Computed values

1. Ti3TaNb2W3Al3 (space group Cmm2): rSCAN (remark: doubtful: it includes the strain energy of another functional's geometry) TiNbWAl–TiTaWAl mixing energy (P4mm endmembers as reference) 0.589 meV per atom